* PtH3F3 + BH3 → PtH4F2 + BH2F (gas-phase ligand exchange): ωB97X-D3(BJ) (remark: a species has a lower, rearranged form) bond length r(Pt–F) (reactant 1, reacting bond) 1.92 Å, Mayer bond index for the Pt-F bond that reacts in the first reactant 0.74, q(Pt) (Hirshfeld, reactant 1) 0.66 e
* Pt(CH3O)2F4 + CH3OH → Pt(CH3O)3F3 + HF TS (protolysis, gas phase), reaction path with spin multiplicity 3: ωB97X-D3(BJ) length of the Pt-F bond being cleaved 2.75 Å, Mayer bond index of the breaking Pt···F bond 0.14, length of the H-O bond being cleaved 1.75 Å, Mayer bond index of the breaking H···O bond 0.04, Pt-O distance (forming bond) 2.85 Å, forming-bond Pt-O Mayer BO 0.08